Calculated properties

[a calculation of the electrons' pair interaction (RPA screening on LDA's bands, with Morel-Anderson retardation)] MoRuP in Pnma: effective Coulomb repulsion μ* at a phonon energy scale of 25 meV = 0.13
[a calculation of the electrons' pair interaction (RPA screening on LDA's bands, with Morel-Anderson retardation)] η-Zr₄Pd₂O: effective Coulomb repulsion μ* at a phonon energy scale of 25 meV = 0.17